compound  space group  case  method  remark  result
hydroxylated alpha-Al2O3 (0001) surface with 15.3 bridging OH groups per square nanometre  -  reaction O-H* + SiH(NMe2)3 → O-SiH(NMe2)2* + HNMe2 (first ligand exchange), cell cross-section 1.37 nm² parallel to the surface  rev-vdW-DF2//r2SCAN+rVV10  not checked against measurements; a more strongly bound state lies off this path  adsorption energy before reaction (negative if bound) -0.62 eV
gas-phase dissociative electron attachment e⁻ + n-Si4H10 → SiH3SiH2SiH2⁻ + SiH3  -  parent molecule: tetrasilane  r2SCAN-D4//ωB97X-D3(BJ)  not checked against measurements  thermochemical threshold at 0 K 1.04 eV
gaseous InMe2(OSiMe3)⁻  -  doublet, anion of: dimethyl(trimethylsiloxo)indium  ωB97X-D3(BJ)  -  Hirshfeld spin population on the trimethylsiloxo ligand 0.07
trifluoroacetylacetone (enol) adsorbed on Si0.5Ge0.5(100)-(2×1), with one H on each dimer atom  -  coverage 0.82 per nm², reacted: C5H6O2F3 (with H from the surface, on Si)  HSE06-D3//r2SCAN+rVV10  not checked against measurements; one random arrangement of the alloy; other products may be lower  adsorption energy of the reacted state relative to the gas-phase molecule (negative if exothermic) -1.35 eV
short-circuited metal-ferroelectric-metal capacitor of P4mm PbTiO3(001) with SrO-terminated SrRuO3(001) as the metal  -  9 cation planes thick, ending in TiO2, cubic perovskite SrRuO3 strained to fit the film, abrupt single-domain model, polarity named as it started, at the interface that the polarization points away from  r2SCAN+rVV10  not checked against measurements; the film lost most of its polarization as it relaxed  interfacial Ti–Sr contact density (Ti in the film, Sr in the electrode) 26.6 per nm²; minimum Ti(film)–Sr(electrode) interatomic distance d_min 3.36 angstrom; ⟨d⟩ of Ti(film)–Sr(electrode) contacts 3.36 angstrom; interfacial Pb–Sr contact density (Pb in the film, Sr in the electrode) 6.6 per nm²; minimum Pb(film)–Sr(electrode) interatomic distance d_min 3.92 angstrom; ⟨d⟩ of Pb(film)–Sr(electrode) contacts 3.92 angstrom
C2H2 adsorbed on a bare CoSi2(111) slab with a Si-Co-Si surface trilayer  -  molecular adsorbate, areal density 0.91 nm⁻²  r2SCAN+rVV10  -  surface deformation energy 0.21 eV; adsorbate deformation energy 3.48 eV; interaction energy (E_int) of the distorted fragments, adsorbate and surface -6.62 eV; Ec^nl contribution to E_ads -0.23 eV; zero-point energy change upon adsorption (ΔZPE) 0.11 eV; highest normal-mode wavenumber of the adsorbate in the harmonic approximation 3060 cm⁻¹
Hf0.5Zr0.5O2 (polar orthorhombic Pca2₁) doped with Sr on 9.38% of the cation sublattice and charge-balanced by vacancies on 4.69% of O sites  -  zero external stress, one Zr15Hf14Sr3O61 SQS supercell, one domain, index 1 for the long axis and 3 for the polar axis, pointing along P relative to fluorite  DFT-PBEsol  not checked against measurements  d33 -3.0 pm/V; d31 0.8 pm/V; d32 -2.6 pm/V; d15 3.0 pm/V; d24 9.7 pm/V; substrate-clamped piezoelectric response d33,f along c -3.63 pm/V
amorphous Ga2O3 (a-Ga2O3)  -  O atom (bonded to 3 Ga; to 4 Ga without the defect; 2.68 Å from the defect) at interstitial H (charge -1; as a hydroxyl; nearest metals Ga at 2.4 Å, Ga at 2.5 Å, Ga at 2.5 Å, Ga at 2.6 Å and Ga at 2.7 Å)  HSE06 on r2SCAN geometries  such values missed their lab check; a learned potential made the glass; metals trap two of the electrons, and in HSE06 such forms are almost never as stable as charge +1; includes a lasting rearrangement of the glass  nuclear quadrupole coupling constant C_Q of ¹⁷O 4.68 MHz
AlHBr2 adsorbed on Al-terminated Al3Ti(110)  -  -  r2SCAN+rVV10//rev-vdW-DF2  the same calculation in rev-vdW-DF2 missed its lab check on binding energies  adsorption free energy in the harmonic approximation at 200 °C and 10 Pa -0.95 eV; adsorption free energy in the harmonic approximation at 300 °C and 10 Pa -0.69 eV; adsorption free energy in the harmonic approximation at 400 °C and 10 Pa -0.43 eV
zero-bias MIM junction of FE ZrO2(001) (Pca2_1) with W(110) on both sides  -  t = 6 cation planes, W (bcc) strained to film, abrupt, single-domain, P relative to Fm-3m fluorite  TASK on r2SCAN+rVV10 geometries  not checked against measurements; the film is so thin that its interfaces distort its middle  internal electric field along the film normal (positive along the polarization) 1.5 MV/cm
alpha-V2C  -  -  rev-vdW-DF2  -  energy of a P-3m1 polymorph relative to this structure 0.014 eV/atom
chlorine interstitial defect in amorphous In-Ga-Zn oxide of metal composition In:Ga:Zn = 3:2:1  -  EF = E_CBM, with respect to ½Cl2, site geometry at charge -1: chloride ion, d(Cl–In) = 2.59 and 2.86 Å  HSE06 (relaxed in HSE06)  a learned potential made the glass; not checked against measurements; one site in one model; includes a lasting rearrangement of the glass  formation energy of the defect in the -1 charge state -0.12 eV
HfO2 (polar orthorhombic Pca2₁) doped with Gd on 6.25% of the cation sublattice and charge-balanced by vacancies on 1.56% of O sites  -  (111) film, 0% biaxial strain, one Hf30Gd2O63 SQS  DFT (LDA)  not checked against measurements  orientationally averaged static dielectric constant, clamped cell 21.4; out-of-plane static dielectric constant at fixed strain 21.3; ⟨ε∞⟩ 5.11; long-axis (a) static dielectric constant, strain-clamped 19.0; static dielectric constant along b at fixed strain 23.2; static dielectric constant parallel to the polarization axis c at constant strain 22.1
HfCl4 adsorbed on hydroxylated monoclinic ZrO2(-111), with 2.3 terminal OH, 2.3 bridging OH and 2.3 H2O per nm²  -  coverage 0.75 per nm², intact  r2SCAN+rVV10  a bond of the surface opens  shortest adsorbate–surface Cl–Zr distance 2.72 angstrom; shortest adsorbate–surface Hf–O distance 2.11 angstrom; shortest H···Cl hydrogen-bond distance (surface O-H donor) 2.11 angstrom; largest change in Hf–Cl bond distance upon adsorption 0.215 angstrom
monoclinic HfO2  P21/c  interstitial boron atom, charge -2, spin 1/2, about C1 symmetry, nucleus: Hf with 7 O at 2.02 to 2.40 Å and 1 B at 2.66 Å, 2.66 Å from the atom with the most spin  r2SCAN on HSE06 geometries  hardly checked against measurements for such a metal; this charge is never the stable one; the orbital term is left out, and may be large; the isotropic part lacks core polarization  ¹⁷⁷Hf isotropic hyperfine parameter a_iso 26.2 MHz; axial hyperfine constant b of hafnium-177 with A∥ = a + 2b 1.73 MHz
hydroxylated α-cristobalite SiO2(101) (single silanols, 4.9 OH/nm²)  -  C atom (in C8H13HfO; bonded to 3 H and C) of the adsorbed product of the step O-H* + Hf(MeCp)2Me(OMe) → O-Hf(MeCp)Me(OMe)* + MeCpH, 0.61 nm⁻² coverage  HSE06 ΔSCF on r2SCAN+rVV10 geometries  its lab check passed, but had no case like this; the product may have lower forms  C 1s binding energy (referenced to the vacuum level of the adsorbate-free surface, calibrated to one measured line) 290.90 eV
inelastic electron–C2H4 collision yielding the cation CH2⁺ and the anion CH2⁻ in the gas phase  -  parent molecule: ethylene  B2GP-PLYP-D3(BJ)//ωB97X-D3(BJ)  not checked against measurements  thermochemical threshold at 0 K 17.03 eV
amorphous InGaZnO4 (a-InGaZnO4)  -  O atom (bonded to 1 In, 2 Ga and 1 Zn; 3.49 Å from the defect) at interstitial H (charge +1; as a hydroxyl; nearest metals In at 2.4 Å, In at 2.6 Å, Ga at 2.9 Å, In at 3.0 Å and Ga at 3.1 Å)  DFT (r2SCAN)  not checked against measurements; a learned potential made the glass; without the cell's charged background, about 0.2 eV higher per unit of positive charge; with the core hole its sign may differ  initial-state ΔBE(O 1s) vs. the O mean in the defect-free film 0.06 eV; change in the atom's initial-state O 1s binding energy on introducing the defect 0.27 eV
diamond cubic Si  Fd-3m  N on Si's site next to interstitial H, charge 0, atom: Si with 1 H at 1.47 Å and 3 Si at 2.32 to 2.33 Å, 1.5 Å from the defect  PBEsol ΔSCF on r2SCAN geometries  such values missed their lab check; one k-point can split like atoms by about 0.3 eV; the frozen core may make Si's shifts 10 to 20% too large; it gave Si-H's shift the wrong sign; r2SCAN's shift here is over 100% off that measured for like bonds  ΔBE(Si 2p) vs. defect-free bulk -0.33 eV
single Cu adatom on clean MgO(100)  -  adsorption only, no surface reaction  DFT-PBEsol  the same calculation in r2SCAN+rVV10 missed its lab check  energy gain on adsorption of an isolated atom, E(slab) + E(free atom) − E(adatom/slab) 1.23 eV
decomposition of adsorbed CHCO to adsorbed CH and adsorbed CO on the W(110) surface  -  -  harmonic transition-state theory on optB88-vdW//rev-vdW-DF2  the same calculation in rev-vdW-DF2 missed its lab check on barriers  log10 k_fwd (s⁻¹) at 200 °C 5.0; log10 k_fwd (s⁻¹) at 300 °C 6.4; log10 k_fwd (s⁻¹) at 400 °C 7.5; 300 °C reverse rate constant per site at unit coverages, log10(k/s⁻¹) 2.5
Pca2₁ ZrO2 with an uncompensated oxygen-vacancy concentration of 6.25% of the O sublattice  -  stress-free conditions, Zr32O60 computational cell, concerted polarization reversal of the whole cell via the tetragonal state  DFT-PBEsol  not checked against measurements  energy of the switched state referenced to the as-built state, dopants staying on the same sites 0.4 meV per formula unit; half the switched polarization along c 59.0 μC/cm2
bare Cu(111)  -  reaction Ti(NMe2)4 → Ti(NMe2)3* + NMe2* (dissociative adsorption), 0.88 nm² cell  r2SCAN+rVV10  -  ΔE_ZPE of adsorption, prior to reaction 0.01 eV; zero-point vibrational contribution to the energy of reaction, with the separated reactants as the zero of energy and the product as the final state -0.01 eV
CH3CC on Al/Ni-terminated NiAl(110) with 12.8 preadsorbed Al atoms/nm²  -  0.94 nm² of surface per periodic cell  rev-vdW-DF2  this method missed its lab check on clean surfaces  formation energy with CH4(g) and H2(g) as reference states 3.83 eV; adsorption energy difference from the bare surface (positive if weaker) 0.30 eV